Simulation summary

At the r²SCAN with spin–orbit coupling level, hole transport in MgHfN₂ (R3̄m, no. 166) shows a Seebeck coefficient at 300 K (doping 1e+18 per cm³) of 526 μV/K, a Seebeck coefficient at 300 K (doping 1e+19 per cm³) of 338 μV/K, a Seebeck coefficient at 300 K (doping 1e+20 per cm³) of 195 μV/K and a Seebeck coefficient at 300 K (doping 1e+21 per cm³) of 80 μV/K.

According to HSE06 with spin–orbit coupling, holes in Rb2SrCr2O8 (R-3m) has a Seebeck coefficient at 300 K (doping 1e+18 per cm³) of 684 μV/K, a Seebeck coefficient at 300 K (doping 1e+19 per cm³) of 486 μV/K, a Seebeck coefficient at 300 K (doping 1e+20 per cm³) of 291 μV/K and a Seebeck coefficient at 300 K (doping 1e+21 per cm³) of 115 μV/K.

At the HSE06 with spin–orbit coupling level, hole transport in MgIn₂Te₂Se₂ (C2, no. 5) shows a Seebeck coefficient at 300 K (doping 1e+18 per cm³) of 431 μV/K, a Seebeck coefficient at 300 K (doping 1e+19 per cm³) of 244 μV/K, a Seebeck coefficient at 300 K (doping 1e+20 per cm³) of 107 μV/K and a Seebeck coefficient at 300 K (doping 1e+21 per cm³) of 61 μV/K.

According to r²SCAN with spin–orbit coupling, CB electrons in Ag₂CdSiSe₃S (Cm, no. 8) has a Seebeck coefficient at 300 K (doping 1e+18 per cm³) of -256 μV/K, a Seebeck coefficient at 300 K (doping 1e+19 per cm³) of -96 μV/K and a Seebeck coefficient at 300 K (doping 1e+20 per cm³) of -27 μV/K.

According to r²SCAN with spin–orbit coupling, holes in MgSiO3 (Pbca) (remark: The holes are so heavy that they may hop rather than move in bands, which the calculation assumes) has a Seebeck coefficient at 300 K (doping 1e+18 per cm³) of 727 μV/K, a Seebeck coefficient at 300 K (doping 1e+19 per cm³) of 529 μV/K, a Seebeck coefficient at 300 K (doping 1e+20 per cm³) of 331 μV/K and a Seebeck coefficient at 300 K (doping 1e+21 per cm³) of 135 μV/K.

At the HSE06 with spin–orbit coupling level, hole transport in Sr₃TeS₂ (P3̄m1, no. 164) shows a Seebeck coefficient at 300 K (doping 1e+18 per cm³) of 460 μV/K, a Seebeck coefficient at 300 K (doping 1e+19 per cm³) of 266 μV/K, a Seebeck coefficient at 300 K (doping 1e+20 per cm³) of 98 μV/K and a Seebeck coefficient at 300 K (doping 1e+21 per cm³) of 19 μV/K.

According to r²SCAN with spin–orbit coupling, holes in AgCuGeSe3 (Cc) (remark: The undoped crystal's own electrons and holes change the coefficient by 10 μV/K or more up to 10¹⁹ per cm³ at 300 K, up to 10²⁰ at 600 K and up to 10²⁰ at 900 K, and the second set's often at heavier doping and lower temperature too. Those values, of which some even have their sign reversed, hang on the gap, and on giving electrons and holes the same relaxation time. r2SCAN usually makes a gap too narrow. HSE06 gives these bands a gap of 0.41 eV) has a Seebeck coefficient at 300 K (doping 1e+18 per cm³) of -15 μV/K, a Seebeck coefficient at 300 K (doping 1e+19 per cm³) of 243 μV/K, a Seebeck coefficient at 300 K (doping 1e+20 per cm³) of 163 μV/K and a Seebeck coefficient at 300 K (doping 1e+21 per cm³) of 56 μV/K.

At the r²SCAN with spin–orbit coupling level, hole transport in BeAlB (F4̄3m, no. 216) (remark: The undoped crystal's own electrons and holes change the coefficient by 10 μV/K or more up to 10²⁰ per cm³ at 300 K, up to 10²⁰ at 600 K and up to 10²⁰ at 900 K, and the second set's often at heavier doping and lower temperature too. Those values hang on the gap, and on giving electrons and holes the same relaxation time. r2SCAN can close a real gap. HSE06 gives these bands a gap of 0.24 eV) shows a Seebeck coefficient at 300 K (doping 1e+18 per cm³) of 29 μV/K, a Seebeck coefficient at 300 K (doping 1e+19 per cm³) of 66 μV/K, a Seebeck coefficient at 300 K (doping 1e+20 per cm³) of 129 μV/K and a Seebeck coefficient at 300 K (doping 1e+21 per cm³) of 33 μV/K.

According to HSE06 with spin–orbit coupling, electrons in RbSb2(PO4)(SO4)2 (P-1) has a Seebeck coefficient at 300 K (doping 1e+18 per cm³) of -598 μV/K, a Seebeck coefficient at 300 K (doping 1e+19 per cm³) of -400 μV/K, a Seebeck coefficient at 300 K (doping 1e+20 per cm³) of -206 μV/K and a Seebeck coefficient at 300 K (doping 1e+21 per cm³) of -58 μV/K.

At the r²SCAN with spin–orbit coupling level, electrons in BaAg2SiSe4 (I-42m) (remark: The undoped crystal's own electrons and holes change the coefficient by 10 μV/K or more up to 10¹⁸ per cm³ at 900 K, and the second set's often at heavier doping and lower temperature too. Those values hang on the gap, and on giving electrons and holes the same relaxation time. r2SCAN usually makes a gap too narrow. HSE06 gives these bands a gap of 1.21 eV) shows a Seebeck coefficient at 300 K (doping 1e+18 per cm³) of -282 μV/K, a Seebeck coefficient at 300 K (doping 1e+19 per cm³) of -113 μV/K and a Seebeck coefficient at 300 K (doping 1e+20 per cm³) of -31 μV/K.

According to HSE06 with spin–orbit coupling, hole transport in NaSbF₆ (Fm3̄m, no. 225) (remark: The holes are so heavy that they may hop rather than move in bands, which the calculation assumes) has a Seebeck coefficient at 300 K (doping 1e+18 per cm³) of 838 μV/K, a Seebeck coefficient at 300 K (doping 1e+19 per cm³) of 640 μV/K, a Seebeck coefficient at 300 K (doping 1e+20 per cm³) of 442 μV/K and a Seebeck coefficient at 300 K (doping 1e+21 per cm³) of 243 μV/K.

At the HSE06 with spin–orbit coupling level, hole transport in SiTe₂ (P2₁/c, no. 14) shows a Seebeck coefficient at 300 K (doping 1e+18 per cm³) of 396 μV/K, a Seebeck coefficient at 300 K (doping 1e+19 per cm³) of 210 μV/K, a Seebeck coefficient at 300 K (doping 1e+20 per cm³) of 88 μV/K and a Seebeck coefficient at 300 K (doping 1e+21 per cm³) of 54 μV/K.

According to r²SCAN with spin–orbit coupling, electrons in PbCdO3 (Pnma) (remark: The undoped crystal's own electrons and holes change the coefficient by 10 μV/K or more up to 10¹⁸ per cm³ at 300 K, up to 10¹⁹ at 600 K and up to 10¹⁹ at 900 K, and the second set's often at heavier doping and lower temperature too. Those values hang on the gap, and on giving electrons and holes the same relaxation time. r2SCAN usually makes a gap too narrow. HSE06 gives these bands a gap of 0.80 eV) has a Seebeck coefficient at 300 K (doping 1e+18 per cm³) of -206 μV/K, a Seebeck coefficient at 300 K (doping 1e+19 per cm³) of -82 μV/K and a Seebeck coefficient at 300 K (doping 1e+20 per cm³) of -24 μV/K.

According to HSE06 with spin–orbit coupling, CB electrons in perovskite LiNiH₃ has a Seebeck coefficient at 300 K (doping 1e+18 per cm³) of -4 μV/K, a Seebeck coefficient at 300 K (doping 1e+19 per cm³) of -4 μV/K, a Seebeck coefficient at 300 K (doping 1e+20 per cm³) of -3 μV/K and a Seebeck coefficient at 300 K (doping 1e+21 per cm³) of 1 μV/K.

At the HSE06 with spin–orbit coupling level, CB electrons in Ba₂ZrTaS₆ (P2₁/c, no. 14) shows a Seebeck coefficient at 300 K (doping 1e+18 per cm³) of -9 μV/K, a Seebeck coefficient at 300 K (doping 1e+19 per cm³) of -9 μV/K, a Seebeck coefficient at 300 K (doping 1e+20 per cm³) of -9 μV/K and a Seebeck coefficient at 300 K (doping 1e+21 per cm³) of -7 μV/K.

At the HSE06 with spin–orbit coupling level, CB electrons in Bi₃InTa₄O₁₆ (P1, no. 1) shows a Seebeck coefficient at 300 K (doping 1e+18 per cm³) of -631 μV/K, a Seebeck coefficient at 300 K (doping 1e+19 per cm³) of -433 μV/K, a Seebeck coefficient at 300 K (doping 1e+20 per cm³) of -239 μV/K and a Seebeck coefficient at 300 K (doping 1e+21 per cm³) of -68 μV/K.

At the HSE06 with spin–orbit coupling level, CB electrons in Na₂BaSi₂O₆ (P2₁, no. 4) shows a Seebeck coefficient at 300 K (doping 1e+18 per cm³) of -392 μV/K, a Seebeck coefficient at 300 K (doping 1e+19 per cm³) of -203 μV/K and a Seebeck coefficient at 300 K (doping 1e+20 per cm³) of -63 μV/K.

At the r²SCAN with spin–orbit coupling level, holes in LaGaO3 (Pm-3m) shows a Seebeck coefficient at 300 K (doping 1e+18 per cm³) of 854 μV/K, a Seebeck coefficient at 300 K (doping 1e+19 per cm³) of 656 μV/K, a Seebeck coefficient at 300 K (doping 1e+20 per cm³) of 458 μV/K and a Seebeck coefficient at 300 K (doping 1e+21 per cm³) of 262 μV/K.

At the r²SCAN with spin–orbit coupling level, CB electrons in Ba₅Si₈O₂₁ (C2/c, no. 15) shows a Seebeck coefficient at 300 K (doping 1e+18 per cm³) of -397 μV/K, a Seebeck coefficient at 300 K (doping 1e+19 per cm³) of -207 μV/K and a Seebeck coefficient at 300 K (doping 1e+20 per cm³) of -63 μV/K.

According to HSE06 with spin–orbit coupling, electrons in Bi2(CO3)3 (I213) has a Seebeck coefficient at 300 K (doping 1e+18 per cm³) of -638 μV/K, a Seebeck coefficient at 300 K (doping 1e+19 per cm³) of -440 μV/K, a Seebeck coefficient at 300 K (doping 1e+20 per cm³) of -244 μV/K and a Seebeck coefficient at 300 K (doping 1e+21 per cm³) of -71 μV/K.

At the HSE06 with spin–orbit coupling level, CB electrons in Ge₇Si₂₅ (P1, no. 1) shows a Seebeck coefficient at 300 K (doping 1e+18 per cm³) of -515 μV/K, a Seebeck coefficient at 300 K (doping 1e+19 per cm³) of -318 μV/K, a Seebeck coefficient at 300 K (doping 1e+20 per cm³) of -132 μV/K and a Seebeck coefficient at 300 K (doping 1e+21 per cm³) of -32 μV/K.

According to HSE06 with spin–orbit coupling, electrons in AgHgVO4 (C2) has a Seebeck coefficient at 300 K (doping 1e+18 per cm³) of -534 μV/K, a Seebeck coefficient at 300 K (doping 1e+19 per cm³) of -337 μV/K, a Seebeck coefficient at 300 K (doping 1e+20 per cm³) of -156 μV/K and a Seebeck coefficient at 300 K (doping 1e+21 per cm³) of -50 μV/K.

According to HSE06 with spin–orbit coupling, CB electrons in ZnBeS₂ (P4̄m2, no. 115) has a Seebeck coefficient at 300 K (doping 1e+18 per cm³) of -472 μV/K, a Seebeck coefficient at 300 K (doping 1e+19 per cm³) of -280 μV/K, a Seebeck coefficient at 300 K (doping 1e+20 per cm³) of -123 μV/K and a Seebeck coefficient at 300 K (doping 1e+21 per cm³) of -33 μV/K.

At the r²SCAN with spin–orbit coupling level, electrons in Ag2GeTe2Se (Cmc21) (remark: The undoped crystal's own electrons and holes change the coefficient by 10 μV/K or more up to 10¹⁹ per cm³ at 600 K and up to 10²⁰ at 900 K, and the second set's often at heavier doping and lower temperature too. Those values hang on the gap, and on giving electrons and holes the same relaxation time. r2SCAN usually makes a gap too narrow. HSE06 gives these bands a gap of 0.53 eV) shows a Seebeck coefficient at 300 K (doping 1e+18 per cm³) of -188 μV/K, a Seebeck coefficient at 300 K (doping 1e+19 per cm³) of -71 μV/K, a Seebeck coefficient at 300 K (doping 1e+20 per cm³) of -81 μV/K and a Seebeck coefficient at 300 K (doping 1e+21 per cm³) of -44 μV/K.